DFT results

We ran PBEsol on NbMoCSi (P3m1) (on the lattice of WMoCSi) and found that its calculated electronic band gap is 0.0 eV.

We ran GW (G0W0@PBE) on BAl<sub>2</sub>As<sub>3</sub> (P3m1) and found that its calculated electronic band gap is 1.1 eV.